Crystal  Symmetry  Case  Method  Remark  Result
Zn$_4$HgSSe$_4$  R3m, no. 160  -  PET-OMat-S (machine-learned potential)  -  G$_{VRH}$ 24.04 GPa; Hill Young's modulus E$_H$ 62.75 GPa; stiffness matrix element C11 88.37 GPa; stiffness matrix element C12 35.72 GPa; stiffness matrix element C13 32.90 GPa; stiffness matrix element C33 103.9 GPa
RhLi$_3$O$_4$  Cmmm, no. 65  -2% (010) biaxial strain  r2SCAN meta-GGA  -  frequency of the highest optical mode at Γ in the computed cell 682.0 cm-1; largest local spin magnetic moment μ$_{spin}$ 0.916 μ_B; energy relative to the unstrained structure 4.297 meV per atom; average in-plane normal stress (+ tensile, − compressive) -4.112 GPa
NiCd$_5$O$_6$  C2/m, no. 12  -  r2SCAN meta-GGA  -  largest local spin magnetic moment μ$_{spin}$ 1.671 μ_B
PtRh$_2$Sc  P4/mmm, no. 123  -  r2SCAN meta-GGA  -  intrinsic resistivity at 300 K 11 μΩ·cm
LaIr2B2  Fddd  -  TM  -  E$_{form}$ -0.7 eV per atom
GaBrI$_2$  Cm, no. 8  -  PET-OMAD-S+D3(BJ) (machine-learned potential)  -  E$_{form}$ -0.9 eV per atom
SnMgNa$_2$Se$_4$  I$\bar{4}$, no. 82  under 2 GPa  GGA-PBEsol  without LO-TO splitting  highest optical phonon frequency at Γ 329 cm-1
Cd$_2$PbSe$_2$S  Cm, no. 8  -  r2SCAN meta-GGA  -  ⟨ε$_∞$⟩ 6.390; orientationally averaged refractive index in the long-wavelength limit 2.528
RbK2I3  P-3m1  -  GW (G0W0 from HSE06)  -  theoretical minimum direct energy gap 6.528 eV
SnBe$_2$GeP$_2$As$_2$  C2, no. 5  -  PET-MAD-S 1.6 (machine-learned potential)  -  V/N 20 Å³ per atom
AgPd$_3$Ti$_2$  P4mm, no. 99  -  DFT-LDA  -  V/N 15 Å³ per atom
Pt$_2$Si$_2$S$_5$O  Cm, no. 8  -  GGA-PBEsol  doubtful: it includes the strain energy of another functional's geometry  mixing energy relative to PtSiS$_3$ and PtSiO$_3$ in the C2/m structure -14.36 meV per atom